DFT results

With r2SCAN+rVV10, we obtain for the reaction O-Cu(dmap)* + N2H4 → O-Cu(NHNH2)* + Hdmap (co-reactant's ligand exchange; following O-H* + Cu(dmap)2 → O-Cu(dmap)* + Hdmap; the grafted Cu is bonded to one O and one OH of the surface; dmap = 1-dimethylamino-2-propoxo) on hydroxylated (101) surface of α-cristobalite SiO$_{2}$, 4.9 OH nm⁻², all single silanols (1.63 nm² cell) (remark: not checked against measurements; the reference surface relaxed to a lower form) an adsorption energy before reaction (negative if bound) of -0.95 eV, a reaction energy (from the separated reactants to the separated products) of 1.01 eV, a reaction energy (from the separated reactants to the separated products, at the best site found) of 0.74 eV, a reaction energy (from the separated reactants to the adsorbed products, before desorption) of -0.07 eV and a desorption energy of the gaseous product of 1.09 eV.